DFT results

According to r2SCAN ΔSCF on r2SCAN+rVV10 geometries, a C atom (bonded to H and 2 C, and to Ir of the surface; C-C 1.48 to 1.51 Å, C-surface Ir 2.10 Å; one of 3 alike) of intact adsorbed RuCp2 on pristine iridium (111) substrate (areal coverage of 0.98 per square nanometer) (remark: not checked against measurements; partly dissociated, with a bond stretched by over 18%; at best metastable, as a reacted form is lower) has a vacuum-referenced C 1s binding-energy shift (work function of the adsorbate-free surface added) vs. C bonded to H, 2 C and Ru in gas-phase bis(cyclopentadienyl)ruthenium of -0.89 eV, an initial-state part of the C 1s shift (relative to C bonded to H, 2 C and Ru in gaseous RuCp2, after adding the adsorbate-free surface's work function) of 1.62 eV and a final-state (screening) part of the C 1s shift (relative to C bonded to H, 2 C and Ru in gaseous RuCp2, after adding the adsorbate-free surface's work function) of -2.51 eV. At the PBEsol ΔSCF on HSE06+D3(BJ) geometries level, an S atom (bonded to 1 O at 1.51 Å and 3 Mo at 2.36 to 2.40 Å; 1.5 Å from the defect's centre; 1.4 Å into the monolayer MoS2 from the interface) at an O dangling bond (backed by two Al) (charge +1; 0.1 Å into the amorphous Al2O3 from the interface) in a stack of amorphous Al2O3 on single-layer MoS2 (remark: atoms' shifts narrowly missed their lab check; one small model of the interface; includes a wider rearrangement of the stack; atoms move off their sites; the defect has rebonded away from its first site) shows a sulfur 2p binding-energy shift relative to the mean line inside defect-free monolayer MoS2 of 2.61 eV, an initial-state part of the S 2p shift (relative to the mean line inside the monolayer MoS2 without the defect) of 2.40 eV and a final-state (screening) part of the S 2p shift (relative to the mean line inside the monolayer MoS2 without the defect) of 0.21 eV. According to r2SCAN ΔSCF on r2SCAN+rVV10 geometries, an O atom (bonded to C and Ti, and to Si of the surface; one of 3 alike) of intact adsorbed Ti(OMe)4 on clean NiSi(010) slab (Miller indices referred to the Pnma cell with b shortest) (areal coverage of 0.89 per square nanometer) (remark: its lab check passed, but had no case like this; the thin slab distorts; the surface is metastable, as it has a lower form; partly dissociated, with a bond stretched by over 18%) has an EB(O 1s) (EF = 0, calibrated to one experimental line) of 532.78 eV. At the harmonic transition-state theory on optB88-vdW//rev-vdW-DF2 level, RhH(PF3)4* → RhH(PF3)3* + PF3* on CO-precovered Rh(111) (5.7 CO/nm²) (simulation cell of 1.57 nm² in the surface plane) (remark: the same calculation in rev-vdW-DF2 missed its lab check on clean surfaces' barriers; may be too fast, as any rise to the separated fragments isn't counted) shows a log10 of the forward rate constant in s⁻¹ at 200 °C of 12.1, a log10 of the forward rate constant in s⁻¹ at 300 °C of 12.2 and a log10 of the forward rate constant in s⁻¹ at 400 °C of 12.3. According to r2SCAN with half a core hole, an O atom (neighbours Zn at 1.92 Å (which has 4 O), Ga at 1.92 Å (4 O), Ga at 1.97 Å (5 O), In at 2.28 Å (6 O)) in In-Ga-Zn oxide (amorphous, 2:3:1 metal atomic ratio) (defect-free, melt-quenched sample 6, broadened by 1 eV, energy scale aligned to the experimental peak of ZnO) (remark: such values missed their lab check; a learned potential made the glass) has an E_onset (O K-edge, σ = 0.25 Mb) of 533.01 eV, a center of gravity of the O K-edge absorption from 528 to 548 eV of 539.13 eV, an E_peak (O K-edge XAS, peak 1 of 2) of 535.3 eV and an energy of the 2nd of 2 maxima in the oxygen K-edge X-ray absorption spectrum of 539.6 eV. At the r2SCAN-D4//ωB97X-D3(BJ) level, the entrance-channel complex of the gas-phase W(CH3)5(NH2) + NH3 → W(CH3)4(NH2)2 + CH4 protolysis (singlet state) (remark: not checked against measurements) shows an enthalpy relative to the separated reactants at 298 K of -32.1 kJ mol⁻¹. At the PBEsol on r2SCAN geometries level, an Ru atom dissolved interstitially in amorphous Sc2O3 (defect charge +2, ensemble average over cells) (remark: not checked against measurements; a learned potential made the glass; a lower path may be missing; the glass settles at the lowest site, which raises the barrier) shows a barrier for 10 Å migration out of its deepest site of 2.95 eV. According to HSE06 on r2SCAN geometries, an O atom (neighbours Ga at 1.86 Å (which has 3 O), In at 2.08 Å (4 O), In at 2.15 Å (5 O); 2.6 Å from the defect) at an O vacancy holding one H (charge 0; as H on metal; the missing O was bonded to 1 In and 2 Ga; nearest metals Ga at 1.7 Å, In at 2.2 Å, Ga at 2.8 Å, Ga at 2.8 Å and Ga at 3.3 Å) in amorphous In-Ga-Zn oxide (In:Ga:Zn = 1:3:2) (remark: a learned potential made the glass; this form is never the stable one in HSE06) has an atomic s spin population ρs in the PAW sphere of 0.006 electrons and a p spin population ρp inside the atom's PAW sphere of 0.062 electrons.